DFT results

Calculations on rhombohedral TaON [R3̄m] with r²SCAN yield a density of 11.49 g/cm³, an energy above competing phases of 305 meV/atom and a cohesive energy of 7.04 eV/atom.
With r²SCAN, we obtain for orthorhombic Ca₇UGe₈ [Cmm2] a largest atomic moment of 2.75 μB, a magnetisation of 0.00 T, a size of the spin polarisation at Fermi level of 0.0 % and a lead of parallel spins over the best other order of -15 meV per magnetic atom.